Simulation summary

Calculations on CdPbAsSb (space group Cm) with DFT (r2SCAN) yield a DOS within ~0.4 eV of E_F of 0.148 states/eV per atom, an arithmetic mean of the Voigt and Reuss shear moduli of 15.46 GPa, a Hill-averaged Young's modulus of 41.20 GPa, an isotropic Poisson ratio (VRH) of 0.333, a longitudinal wave speed c_L in a polycrystal of 3.079 km s⁻¹ and a v_t (polycrystal) of 1.543 km s⁻¹.